Task: estimate the ωB97M-V/SMD//B3LYP-D4 with no outer waters result for aqueous [HfF5(OH)]²⁻ (octahedral, singlet).
Answer: minimum Hf–F Wiberg bond order 0.56, largest Hf–F Wiberg bond order 0.59 and WBO(Hf–OH) 0.69